Computed values

HSE06 hybrid DFT predicts that a magnesium substitutional (MgSi) in silicon (Si) (charge 0, spin 1, about C3v symmetry, nucleus: Si with 4 Si at 2.32 to 2.36 Å, 2.32 Å from the atom with the most spin, mean of 3 alike) (remark: the isotropic part lacks core polarization) has a ²⁹Si isotropic hyperfine coupling constant of 3.47 MHz and an anisotropic HF interaction constant b for ²⁹Si (defined by A∥ = a + 2b) of -0.83 MHz.